Calculations on the vacancy–Al complex (VZn–AlZn) in cubic zinc telluride (F-43m) (charge -1, Cs symmetry, atom: the defect's Al, with 4 Te as neighbours) with DFT (r2SCAN) yield an on-site force constant along the stiffest axis (all other atoms fixed) of 9.39 eV/Å², an on-site force constant along the intermediate principal axis (all other atoms fixed) of 7.47 eV/Å² and a lowest eigenvalue of the single-atom Hessian (all other atoms frozen) of 7.35 eV/Å².
With DFT (r2SCAN), we obtain for the N–Al complex (NO–AlTi) in anatase titanium(IV) oxide (I41/amd) (charge +1, C1 but nearly Cs symmetry, atom: the defect's N, with 1 O, 1 Al and 1 Ti as neighbours) an on-site force constant along the stiffest axis (all other atoms fixed) of 39.1 eV/Å², an on-site force constant along the intermediate principal axis (all other atoms fixed) of 25.1 eV/Å² and a lowest eigenvalue of the single-atom Hessian (all other atoms frozen) of 4.52 eV/Å².
With DFT (r2SCAN), we obtain for the vacancy–O complex (VGa–OP) in zinc-blende gallium monophosphide (F-43m) (charge -2, C3v symmetry, atom: the defect's O, with 3 Ga as neighbours) (remark: the cell may be too small) an on-site force constant along the stiffest axis (all other atoms fixed) of 10.3 eV/Å², an on-site force constant along the intermediate principal axis (all other atoms fixed) of 10.3 eV/Å² and a lowest eigenvalue of the single-atom Hessian (all other atoms frozen) of 4.18 eV/Å².
Calculations on Mn on Ga's site next to P on N's site in wurtzite GaN (P63mc) (charge +2, C3v symmetry, atom: the defect's P, with 1 Mn and 3 Ga as neighbours) with DFT (r2SCAN) yield an on-site force constant along the stiffest axis (all other atoms fixed) of 19.5 eV/Å², an on-site force constant along the intermediate principal axis (all other atoms fixed) of 16.9 eV/Å² and a lowest eigenvalue of the single-atom Hessian (all other atoms frozen) of 16.8 eV/Å².
With DFT (r2SCAN), we obtain for Li on Ga's site next to S on O's site in beta-Ga2O3 (C2/m) (charge +2, at a 6-fold site of Ga and a 4-fold site of O, C1 but nearly Cs symmetry, atom: the defect's S, with 2 O, 1 Li and 1 Ga as neighbours) an on-site force constant along the stiffest axis (all other atoms fixed) of 36.5 eV/Å², an on-site force constant along the intermediate principal axis (all other atoms fixed) of 34.0 eV/Å² and a lowest eigenvalue of the single-atom Hessian (all other atoms frozen) of 13.8 eV/Å².
With DFT (r2SCAN), we obtain for C on O's site next to Ge on Zr's site in monoclinic ZrO2 (P21/c) (charge +2, at a 3-fold site of O, C1 symmetry, atom: the defect's C, with 2 O and 1 Ge as neighbours) an on-site force constant along the stiffest axis (all other atoms fixed) of 63.6 eV/Å², an on-site force constant along the intermediate principal axis (all other atoms fixed) of 56.1 eV/Å² and a lowest eigenvalue of the single-atom Hessian (all other atoms frozen) of 11.9 eV/Å².
With DFT (r2SCAN), we obtain for N on O's site next to Si on La's site in hexagonal La2O3 (P-3m1) (charge -2, at a 6-fold site of O, C1 but nearly Cs symmetry, atom: the defect's Si, with 2 O, 1 N and 4 La as neighbours) an on-site force constant along the stiffest axis (all other atoms fixed) of 20.3 eV/Å², an on-site force constant along the intermediate principal axis (all other atoms fixed) of 19.2 eV/Å² and a lowest eigenvalue of the single-atom Hessian (all other atoms frozen) of 17.1 eV/Å².
With DFT (r2SCAN), we obtain for the Si–Be complex (SiAl–BeAl) in wurtzite aluminium nitride (P63mc) (charge 0, C1 symmetry, atom: the defect's Be, with 4 N as neighbours) an on-site force constant along the stiffest axis (all other atoms fixed) of 10.8 eV/Å², an on-site force constant along the intermediate principal axis (all other atoms fixed) of 10.4 eV/Å² and a lowest eigenvalue of the single-atom Hessian (all other atoms frozen) of 6.74 eV/Å².
Calculations on the N–Mg complex (NC–MgC) in cubic diamond (carbon) (charge 0, Cs but nearly C3v symmetry, atom: the defect's N, with 3 C and 1 Mg as neighbours) with DFT (r2SCAN) yield an on-site force constant along the stiffest axis (all other atoms fixed) of 48.3 eV/Å², an on-site force constant along the intermediate principal axis (all other atoms fixed) of 43.2 eV/Å² and a lowest eigenvalue of the single-atom Hessian (all other atoms frozen) of 41.4 eV/Å².
Calculations on the Ta–N complex (TaW–NS) in tungstenite (tungsten(IV) sulfide) (P63/mmc) (2H polytype, at the measured lattice, charge -1, Cs symmetry, atom: the defect's N, with 2 W and 1 Ta as neighbours) with DFT (r2SCAN) yield an on-site force constant along the stiffest axis (all other atoms fixed) of 18.6 eV/Å², an on-site force constant along the intermediate principal axis (all other atoms fixed) of 18.1 eV/Å² and a lowest eigenvalue of the single-atom Hessian (all other atoms frozen) of 16.3 eV/Å².
With DFT (r2SCAN), we obtain for a vacancy of Ge next to interstitial F in diamond-cubic Ge (Fd-3m) (at the measured lattice, charge -1, C1 but nearly Cs symmetry, atom: the defect's F, with 1 Ge as neighbours) (remark: the ground state's spin is unsure; a nearby empty level may soften the modes too much; another spin is lower in r2SCAN) an on-site force constant along the stiffest axis (all other atoms fixed) of 18.7 eV/Å², an on-site force constant along the intermediate principal axis (all other atoms fixed) of 0.88 eV/Å² and a lowest eigenvalue of the single-atom Hessian (all other atoms frozen) of 0.74 eV/Å².
With DFT (r2SCAN), we obtain for a S-on-Si substitution (SSi) in 4H-carborundum (P63mc) (4H polytype, charge -2, C1 symmetry, atom: the defect's S, with 2 C as neighbours) an on-site force constant along the stiffest axis (all other atoms fixed) of 16.2 eV/Å², an on-site force constant along the intermediate principal axis (all other atoms fixed) of 15.2 eV/Å² and a lowest eigenvalue of the single-atom Hessian (all other atoms frozen) of 13.2 eV/Å².